In the lab, Se0.5Te0.5 (alloy, P3121) shows an optical gap of 0.75 eV (approximate, nominal composition, optical absorption).
Task: estimate the HSE06 result for TeSe (P1).
Answer: computed band gap Eg 1.02 eV

Q: What does HSE06 give for orthorhombic RbBC8 (Ama2, no. 40)?
A: The computed band gap Eg is 0.19 eV.

Q: What does GW (G0W0 from r2SCAN) give for triclinic NaTi(HF2)F4 (P-1, no. 2)?
A: The computed band gap Eg is 9.29 eV.

Q: What does r2SCAN give for antiperovskite Co3CuN?
A: The computed band gap Eg is 0.00 eV.

Task: estimate the r2SCAN result for NaCuO (I4/mmm).
Answer: computed band gap Eg 1.68 eV

As measured, As2O3 (phase not stated) has a band gap of 4.0 eV (approximate value).
Q: What does evGW0 give for monoclinic As2O3 (arsenic trioxide) (Cc, no. 9)?
A: The computed band gap Eg is 6.56 eV.

Q: What does r2SCAN+rVV10 give for rhombohedral Au4PCl (R-3m, no. 166)?
A: The computed band gap Eg is 0.22 eV.

Q: What does HSE06 give for hexagonal VTe (vanadium monotelluride) (P6_3/mmc, no. 194)?
A: The computed band gap Eg is 1.35 eV.

Q: What does r2SCAN give for rhombohedral Ag4TaSb3O12 (R3m, no. 160)?
A: The computed band gap Eg is 1.19 eV.

Task: estimate the HSE06 result for monoclinic Cu2OF2 (C2/c, no. 15).
Answer: computed band gap Eg 3.82 eV

Task: estimate the HSE06 result for triclinic BeMoSiO6 (P1, no. 1).
Answer: computed band gap Eg 4.34 eV

Task: estimate the r2SCAN result for trigonal Sn5Ge4 (P-3, no. 147).
Answer: computed band gap Eg 0.00 eV